DFT results

HfO2 with the monoclinic P21/c structure, In acceptors on 6.25% of the cation sublattice, O-site vacancies (1.56%) providing charge compensation, clamped to the polar phase's (001) plane at +2% biaxial strain, in its own lowest orientation, one quasi-random Hf30In2O63 cell / LDA (remark: not checked against measurements) / calculated band gap (counting any defect levels): 3.35 eV